According to HSE06, B2 rhodium aluminide (space group Pm$\bar{3}$m, cubic) (+1% uniaxial strain along [110]) has a calculated band gap of 0.00 eV.
At the LDA level, ordered Zr$_{0.5}$Ti$_{0.5}$TaB$_2$ (space group Pmm2, orthorhombic) shows a calculated band gap of 0.00 eV.